MN15-L predicts that Ba2IrO4 (I4/mmm) (+2% biaxial strain parallel to (001), zero out-of-plane strain) has a density of states within about 0.2 eV of the Fermi energy of 0.547 states/eV per atom.
HSE03 gives Co2IrSi5Ti (P3m1) ((0001) in-plane biaxial strain of +1%) a density of states within about 0.2 eV of the Fermi energy of 0.388 states/eV per atom.
DFT-HSE06 gives CrIr6V (P4/mmm) a density of states within about 0.2 eV of the Fermi energy of 0.483 states/eV per atom, a spin polarisation of the electronic states near the Fermi level of 39.78 % and a largest atomic spin magnetic moment of 2.874 Bohr magnetons.
DFT-r2SCAN gives CuMgSe4Zn2 (I-42m) (+1% [100] uniaxial strain) (remark: doubtful: the average over energy may be far from the value at the Fermi level itself, and can even change the other way) a density of states within about 0.2 eV of the Fermi energy of 0.656 states/eV per atom.
BLYP gives Al5Ni3RhRu (P4mm) a density of states within about 0.2 eV of the Fermi energy of 0.438 states/eV per atom.
TM predicts that Co3Pd5 (P4/mmm) ((001) in-plane biaxial strain of +1.5%) has a density of states within about 0.2 eV of the Fermi energy of 0.912 states/eV per atom, a spin polarisation of the electronic states near the Fermi level of -68.62 % and a largest atomic spin magnetic moment of 2.051 Bohr magnetons.
HSEsol predicts that LuScSi2 (Amm2) has a density of states within about 0.2 eV of the Fermi energy of 0.390 states/eV per atom and a mean carrier speed at the Fermi energy of 5.906 10⁵ m/s.
rMS-RPBEl predicts that Ag2CdPd4Zn (P4/mmm) has a density of states within about 0.2 eV of the Fermi energy of 0.270 states/eV per atom.
OFR2 predicts that Se2TaTe2Zr (P-3m1) (at a pressure of 2 GPa) has a density of states within about 0.2 eV of the Fermi energy of 0.476 states/eV per atom.
rMS-RPBEl predicts that Ge4NiZr (P4/mmm) ((001) in-plane biaxial strain of +2%) has a density of states within about 0.2 eV of the Fermi energy of 0.427 states/eV per atom.
DFT-PBEsol gives Pt2Sn (P63/mmc) a density of states within about 0.2 eV of the Fermi energy of 0.432 states/eV per atom.
MN15-L predicts that CCdNi2Ru (P4/mmm) has a density of states within about 0.2 eV of the Fermi energy of 0.333 states/eV per atom.
GFN1-xTB (tight binding) gives Nb2Se3 (P2_1/m) a density of states within about 0.2 eV of the Fermi energy of 0.986 states/eV per atom.
DFT-r2SCAN predicts that AgCo2GaTe4 (I-42m) (remark: not the ground state; doubtful) has a density of states within about 0.2 eV of the Fermi energy of 0.811 states/eV per atom.
DFT-r2SCAN predicts that TiNi2Pt (P4/mmm) (+1.5% biaxial strain in the (001) plane) (remark: doubtful: the average over energy may be far from the value at the Fermi level itself, and can even change the other way) has a density of states within about 0.2 eV of the Fermi energy of 0.382 states/eV per atom.
PBEsol+SOC gives Co2Ge2W (I4/mmm) a density of states within about 0.2 eV of the Fermi energy of 0.896 states/eV per atom.
DFT-PBEsol predicts that Nb3Sb (Pm-3n) (-1% uniaxial strain along [001]) has a density of states within about 0.2 eV of the Fermi energy of 0.574 states/eV per atom, a strain-induced change in total energy of 1.872 meV/atom and a tension-positive uniaxial stress of -3.060 GPa.
DFT-r2SCAN predicts that C5Si3VW (P3m1) has a density of states within about 0.2 eV of the Fermi energy of 0.283 states/eV per atom.
DFT-PBEsol gives Ni3AgSb2Bi (Cm) (-1.5% uniaxial strain along [001]) a density of states within about 0.2 eV of the Fermi energy of 0.441 states/eV per atom, a strain-induced change in total energy of 1.394 meV/atom and a tension-positive uniaxial stress of -1.779 GPa.
r2SCAN+rVV10 gives B4Cr2InNb (Pmmm) a density of states within about 0.2 eV of the Fermi energy of 0.464 states/eV per atom.
BEEF-vdW predicts that AgIr7 (Fm-3m) has a density of states within about 0.2 eV of the Fermi energy of 1.408 states/eV per atom.
TPSS gives AsNb3P3Ta (Cm) a density of states within about 0.2 eV of the Fermi energy of 0.136 states/eV per atom.
DFT (LDA) gives WMn2 (Fd-3m) a density of states within about 0.2 eV of the Fermi energy of 1.200 states/eV per atom.
revTPSS predicts that B2Pd2Pt (C2) has a density of states within about 0.2 eV of the Fermi energy of 0.145 states/eV per atom.